Ni3IrSi2 (Pmc21) | r²SCAN | Bader partial charge averaged over Ni sites: -0.22 e | Bader partial charge averaged over Ir sites: -0.99 e | Bader partial charge averaged over Si sites: 0.83 e
monoclinic C16H21BrO (P2_1) | r2SCAN+rVV10 | Bader partial charge averaged over C sites: 0.05 e | Bader partial charge averaged over H sites: 0.02 e | Bader partial charge averaged over O sites: -1.16 e | Bader partial charge averaged over Br sites: -0.13 e
hexagonal In2CrZr6 (P-62m) | r²SCAN | Bader partial charge averaged over Zr sites: 0.81 e | Bader partial charge averaged over Cr sites: -1.73 e | Bader partial charge averaged over In sites: -1.57 e
D023 Ag3Mg (I4/mmm) | r²SCAN | Bader partial charge averaged over Mg sites: 1.57 e | Bader partial charge averaged over Ag sites: -0.52 e
orthorhombic Ga4MgBa3 (Pmmn) | r²SCAN | Bader partial charge averaged over Ba sites: 1.11 e | Bader partial charge averaged over Mg sites: 1.20 e | Bader partial charge averaged over Ga sites: -1.14 e
tetragonal InTl2KF6 (I4/m) | r²SCAN | Bader partial charge averaged over K sites: 0.89 e | Bader partial charge averaged over Tl sites: 0.88 e | Bader partial charge averaged over In sites: 2.17 e | Bader partial charge averaged over F sites: -0.80 e
monoclinic In5Mg3 (Cm) | r²SCAN | Bader partial charge averaged over Mg sites: 1.41 e | Bader partial charge averaged over In sites: -0.84 e
hexagonal Ir6MnCr (P-6m2) | r²SCAN | Bader partial charge averaged over Cr sites: 1.12 e | Bader partial charge averaged over Mn sites: 0.99 e | Bader partial charge averaged over Ir sites: -0.35 e
monoclinic CoMnSi2 (P2_1) | r²SCAN | Bader partial charge averaged over Mn sites: 0.13 e | Bader partial charge averaged over Co sites: -0.45 e | Bader partial charge averaged over Si sites: 0.16 e
C16H8F4I2N2O2 (P-1) | r2SCAN+rVV10 | Bader partial charge averaged over C sites: 0.24 e | Bader partial charge averaged over H sites: 0.12 e | Bader partial charge averaged over O sites: -0.64 e | Bader partial charge averaged over N sites: -0.70 e | Bader partial charge averaged over I sites: 0.31 e | Bader partial charge averaged over F sites: -0.68 e
rhombohedral ULi7Se6 (R3) | r²SCAN | Bader partial charge averaged over Li sites: 0.88 e | Bader partial charge averaged over U sites: 2.03 e | Bader partial charge averaged over Se sites: -1.37 e
Sr2CrPt4Ge3 (P-4m2) | r²SCAN | Bader partial charge averaged over Sr sites: 1.42 e | Bader partial charge averaged over Cr sites: 0.83 e | Bader partial charge averaged over Pt sites: -1.11 e | Bader partial charge averaged over Ge sites: 0.26 e
Ag14AuGa (Amm2) | r²SCAN | Bader partial charge averaged over Ag sites: 0.01 e | Bader partial charge averaged over Au sites: -0.44 e | Bader partial charge averaged over Ga sites: 0.35 e
monoclinic Cr3Mn3Co2O16 (Cm) | r2SCAN+U | Bader partial charge averaged over Co sites: 1.63 e | Bader partial charge averaged over Mn sites: 1.99 e | Bader partial charge averaged over Cr sites: 2.07 e | Bader partial charge averaged over O sites: -0.97 e
cubic MnBiBa2O6 (Fm-3m) | r2SCAN+U | Bader partial charge averaged over Ba sites: 1.59 e | Bader partial charge averaged over Bi sites: 2.38 e | Bader partial charge averaged over Mn sites: 1.92 e | Bader partial charge averaged over O sites: -1.25 e
WPt2 (Cmcm) | r²SCAN | Bader partial charge averaged over W sites: 1.20 e | Bader partial charge averaged over Pt sites: -0.60 e
orthorhombic Zn6Pt5La3 (Pmmn) | r²SCAN | Bader partial charge averaged over La sites: 1.60 e | Bader partial charge averaged over Pt sites: -1.26 e | Bader partial charge averaged over Zn sites: 0.25 e
cubic BiIrTi (F-43m) | r²SCAN | Bader partial charge averaged over Ti sites: 1.48 e | Bader partial charge averaged over Ir sites: -1.63 e | Bader partial charge averaged over Bi sites: 0.15 e
HfMnAs (Pnma) | r²SCAN | Bader partial charge averaged over Hf sites: 1.43 e | Bader partial charge averaged over Mn sites: 0.19 e | Bader partial charge averaged over As sites: -1.62 e
tetragonal SnAlPd2Sr (P4/nmm) | r²SCAN | Bader partial charge averaged over Sr sites: 1.41 e | Bader partial charge averaged over Pd sites: -1.45 e | Bader partial charge averaged over Al sites: 1.38 e | Bader partial charge averaged over Sn sites: 0.12 e
monoclinic Al4Pd2La3 (C2/m) | r²SCAN | Bader partial charge averaged over La sites: 1.38 e | Bader partial charge averaged over Pd sites: -1.75 e | Bader partial charge averaged over Al sites: -0.16 e
beta-BiCsS2 | r2SCAN+rVV10 | Bader partial charge averaged over Cs sites: 0.82 e | Bader partial charge averaged over Bi sites: 1.21 e | Bader partial charge averaged over S sites: -1.01 e
Ba2Sr2Pt (P4/mmm) | r²SCAN | Bader partial charge averaged over Ba sites: 0.88 e | Bader partial charge averaged over Sr sites: 0.12 e | Bader partial charge averaged over Pt sites: -2.01 e
orthorhombic PrRb3O3 (Imma) | r²SCAN | Bader partial charge averaged over Rb sites: 0.78 e | Bader partial charge averaged over Pr sites: 2.02 e | Bader partial charge averaged over O sites: -1.46 e